Calculations on a neutral Sc vacancy (6-fold site) in Sc2CoSi2 (space group C2/m) (30-atom cell) with GGA-PBEsol yield a density of states within about 0.4 eV of the Fermi level of 0.635 states/eV per atom. Calculations on the (100) surface of W5Ag3 (space group Immm) (8.3 Å film) with TM yield a density of states within about 0.2 eV of the Fermi level of 0.831 states/eV per atom. Calculations on InCoTiS3 (space group P21/m, No. 11) with PBEsol+DMFT yield a largest lasting moment of a d shell in the paramagnet of 0.697 μB and a largest instantaneous moment of a d shell of 1.552 μB. With r²SCAN+D3(BJ)+SOC, we obtain for Ta substituting for Zr in Y5Zr3N8 (space group R-3m) (1 in 6) (remark: doubtful: it includes the strain energy of another functional's geometry) a substitution energy of 1.89 eV. Calculations on a neutral vacant Sb site (5-fold site) in Sr3Pd4Sb4 (space group Immm, No. 71) (33 atoms per supercell, pure elements as reference) with HSE (remark: doubtful: it includes the strain energy of another functional's geometry) yield a formation energy of 3.08 eV. With HISS, we obtain for the (11-20) surface of ZnAlAsS (space group R3m) (9.8 Å film) an ionization potential of 6.34 eV. Calculations on the (100) surface of Ba3LaO4 (space group I4/mmm) (13.4 Å film) with GGA-PBEsol yield a surface energy of 0.39 J/m². With HSE, we obtain for Nb2FePtSn2 (space group I-42d, No. 122) an elastic constant C44 of 72.60 GPa, a Poisson's ratio (Hill average) of 0.318, a longitudinal speed of sound in a polycrystal of 5.277 km/s, a transverse speed of sound in a polycrystal of 2.726 km/s and an elastic Debye temperature of 343.0 K. With r²SCAN, we obtain for Pb at the Bi position (next to 4 Se and 2 Te) in Bi3TeSe3 (space group P21/m, No. 11) (1 out of 12) a density of states within about 0.4 eV of the Fermi level of 0.271 states/eV per atom. Calculations on the (101) surface of Ta2Ru3Al (space group P4/mmm) (11.8 Å film) with MACE-MPA-0 (machine-learned potential) yield a surface energy of 2.70 J/m². With LAK, we obtain for Au at the Zn position in CuZnRhO4 (space group Imma, No. 74) (1 out of 4) a density of states within about 0.4 eV of the Fermi level of 0.576 states/eV per atom. With HSE06+D3, we obtain for an ultrathin sheet of zirconium diselenide (space group P63mc, No. 186) (1L) a mean electron effective mass of 0.38 electron masses. With vdW-DF3-opt2, we obtain for a sheet of PbSnSe2 (remark: doubtful) an electron affinity of 5.18 eV. Calculations on Mg substituting for Mo in VMoO5 (space group P4/n) (1 in 4) with GGA-PBEsol yield a lattice constant a of 6.610 Å, a lattice constant c of 4.324 Å, a mean distance from the doped site to its 4 nearest neighbours of 1.947 Å and a change in volume per atom of -1.491 %. Calculations on La2Ag3Zn4In (space group P-4m2, No. 115) with HSE yield a density of states within about 0.4 eV of the Fermi level of 0.580 states/eV per atom. Calculations on the (11-20) surface of BaNiF6 (space group R-3m) (11.0 Å film) with HISS+SOC (remark: doubtful: it includes the strain energy of another functional's geometry) yield a surface energy of 0.24 J/m². With GGA-PBEsol, we obtain for the (11-20) HgGaSbTe surface (space group R3m, No. 160) (8.9-Å-thick slab) an electron affinity of 4.07 eV. Calculations on SrCaMoAgO6 (space group Cm, No. 8) with r²SCAN yield a formation energy of -2.26 eV per atom. With HSE, we obtain for the (100) AuCu2Zn surface (space group I4/mmm, No. 139) (3.8-Å-thick slab) a calculated band gap of 0.00 eV. Calculations on the (11-20) In5NP4 surface (space group R3m, No. 160) (6.1-Å-thick slab) with r²SCAN yield an electron affinity of 4.33 eV. Calculations on the (001) surface of Ba8AuIn2 (space group C2/m) (7.6 Å film) with r²SCAN+SOC yield a surface energy of 0.47 J/m². With MACE-MPA-0 (machine-learned potential), we obtain for Si at the Ge position in Zr2TiGeO8 (space group P2, No. 3) (1 out of 4) a substitution energy of -2.60 eV. With r²SCAN, we obtain for Mn8Al7As (space group Fd-3m) (far pair) (remark: doubtful) an interaction energy of the pair (negative for attraction) of 0.089 eV. With r²SCAN, we obtain for a neutral vacant C site in Ta4C2SiGe (space group P-6m2, No. 187) (32 atoms per supercell, pure elements as reference) a formation energy of 2.34 eV. With r²SCAN, we obtain for cadmium metastannate (space group R3c, No. 161) a volume of 12.4 Å³ per atom. With HISS, we obtain for TaRuRhGa (space group I-4m2, No. 119) a density of states within about 0.2 eV of the Fermi level of 0.207 states/eV per atom and a mean Fermi velocity of 8.340 10⁵ m/s. Calculations on the (100) surface of La2Cu2Ga (space group Immm) (4.3 Å film) with HSE yield a calculated band gap of 0.00 eV. With HSE, we obtain for Mn at the Ti position (site 1 of 2) in Ti3Pt2PdZn2Al (space group Amm2, No. 38) (11.1% Mn-doped) (remark: doubtful: the cells may be in different spin or electronic states, so their differences needn't come from the stated change) a density of states within about 0.4 eV of the Fermi level of 0.341 states/eV per atom. Calculations on the (11-20) Ga5PAs3Sb surface (space group R3m, No. 160) (6.1-Å-thick slab) with HISS yield an electron affinity of 4.63 eV. With MACE-MPA-0 (machine-learned potential), we obtain for GdBiS3 (space group Cm, No. 8) a formation energy of -1.13 eV per atom. With HSE, we obtain for the (010) Au3GaSn surface (space group P21/m, No. 11) (6.3-Å-thick slab) a work function of 4.52 eV. With PET-OMat-S (machine-learned potential), we obtain for Fe4Pt5Ni (space group P4/mmm, No. 123) a formation energy of -0.21 eV per atom.